DFT results

crystal	space group	system	functional	result
(101) Ba2Sr4Bi3O2 surface	No. 139	9.9 Å film	HSE	calculated band gap 0.00 eV
(100) CaPt2Ga2 surface	No. 139	4.1 Å film	optB88-vdW	work function 3.80 eV
(110) Rh4CoNi5 surface	No. 12	10.5 Å film	r²SCAN	density of states within about 0.2 eV of the Fermi level 0.991 states/eV per atom; spin polarisation near the Fermi level -60.23 %; largest spin moment on one atom 2.240 μB
(001) CaMg4Pd2 surface	No. 136	11.0 Å film	GGA-PBEsol	surface energy 0.98 J/m²